First-principles data

Task: estimate the MACE-MPA-0 (machine-learned potential) result for the (11-20) surface of NiAs-type ScTe (P63/mmc) (14.1 Å film).
Answer: γ_surf 0.67 J/m^2

Task: estimate the HSE06 result for the Hf₂RhZn(1 1 0) surface (No. 123) (11.6 Å film) (remark: doubtful: it includes the strain energy of another functional's geometry).
Answer: γ_surf 1.75 J/m^2

Q: What does r2SCAN give for the Hf₂AgZn₂(1 0 1) surface (No. 127) (10.2 Å film)?
A: The γ_surf is 1.96 J/m^2.

Task: estimate the HSE06 result for the ordered InTe₀.₅Se₀.₅(11-20) surface (No. 166) (6.4 Å film) (remark: doubtful: it includes the strain energy of another functional's geometry).
Answer: γ_surf 0.27 J/m^2

Q: What does LDA give for the Ti₂NbSi₆(0 0 1) surface (No. 21) (6.6 Å film) (remark: doubtful: it includes the strain energy of another functional's geometry)?
A: The γ_surf is 2.31 J/m^2.

Task: estimate the HSE06 result for the Sr₂MgSb₂(1 0 0) surface (No. 36) (4.7 Å film).
Answer: γ_surf 0.68 J/m^2

Task: estimate the PBEsol result for the MgCd₂SSe₂(1 0 0) surface (No. 36) (6.3 Å film).
Answer: γ_surf 0.37 J/m^2

Task: estimate the PBEsol result for the Ti₃MoSi₄(0 1 0) surface (No. 36) (9.9 Å film).
Answer: γ_surf 2.59 J/m^2

Task: estimate the BEEF-vdW result for the (0 1 0) face of artroeite (H₂PbAlO₂F₃) (11.6 Å film) (remark: doubtful: it includes the strain energy of another functional's geometry).
Answer: γ_surf 0.47 J/m^2

Q: What does PET-OMat-S (machine-learned potential) give for the L12 CrPt₃(3 1 1) surface (No. 221) (4.7 Å film)?
A: The γ_surf is 2.04 J/m^2.

Task: estimate the PET-OMat-S (machine-learned potential) result for the TiNb₂Mo(1 1 0) surface (No. 216) (6.8 Å film).
Answer: γ_surf 1.95 J/m^2

Q: What does PET-OMAD-S (machine-learned potential) give for the CaMgAuIn(1 1 0) surface (No. 12) (4.1 Å film)?
A: The γ_surf is 0.84 J/m^2.

Task: estimate the r2SCAN result for the (010) surface of Sr5CaO6 (C2/m) (16.1 Å film).
Answer: γ_surf 1.28 J/m^2

Q: What does r2SCAN give for the CrAl₂(0 0 1) surface (No. 141) (11.5 Å film)?
A: The γ_surf is 1.47 J/m^2.

Q: What does r2SCAN give for the aluminium phosphide(0 0 1) surface (No. 136) (3.9 Å film)?
A: The γ_surf is 0.84 J/m^2.

Q: What does AM05 give for the (100) surface of β-RbCrCl3 (C2/m) (12.0 Å film) (remark: not the ground state; doubtful: it includes the strain energy of another functional's geometry)?
A: The γ_surf is 0.14 J/m^2.

Task: estimate the MEAM (force field) result for the (101) surface of PtNi5 (P4/mmm) (12.5 Å film).
Answer: γ_surf 1.75 J/m^2

Q: What does r2SCAN give for the Ca₂AlTaO₆(0 1 0) surface (No. 14) (10.8 Å film)?
A: The γ_surf is 1.63 J/m^2.

Q: What does PBEsol give for the MgRh₃In₂(10-10) surface (No. 164) (3.9 Å film)?
A: The γ_surf is 1.95 J/m^2.

Q: What does PET-OMAD-S (machine-learned potential) give for the (110) surface of Pt2Cu3 (P42/m) (8.2 Å film)?
A: The γ_surf is 2.09 J/m^2.

Q: What does r2SCAN+rVV10 give for the Tl₂MnSnCl₆(11-20) surface (No. 148) (14.8 Å film) (remark: not the ground state; doubtful: it includes the strain energy of another functional's geometry)?
A: The γ_surf is 0.20 J/m^2.

Task: estimate the HSE06 result for the SrPdAuSn₂(1 0 0) surface (No. 129) (4.7 Å film) (remark: doubtful: it includes the strain energy of another functional's geometry).
Answer: γ_surf 0.74 J/m^2

Q: What does PBEsol give for the CoPtNiAl(11-20) surface (No. 160) (5.4 Å film)?
A: The γ_surf is 1.90 J/m^2.

Task: estimate the r2SCAN result for the Ti₅In(0 1 0) surface (No. 38) (7.3 Å film).
Answer: γ_surf 1.82 J/m^2